DFT results

Formula, Case, Functional, Remark, Result
"m-ZrO₂ (1̄11) slab in vacuum (P21/c, 8 cation layers)", with 4 H2O taken up on each face per 44 Å² cell, r2SCAN+rVV10, not checked against measurements, energy relative to the bulk monoclinic (P21/c) phase and free H2O at 0 K -68.5 meV per cation
free-standing (100) slab of nonpolar orthorhombic (Pbcn) HfO₂ with 6 cation layers, "indexed on a 4.9 × 5.7 × 5.2 Å cell, with 1 H2O taken up on each face per 30 Å² cell", r2SCAN+rVV10, not checked against measurements, energy relative to the bulk monoclinic (P21/c) phase and free H2O at 0 K 463.7 meV per cation; energy of the crystal that it was cut from relative to the bulk monoclinic (P21/c) phase 120.4 meV per cation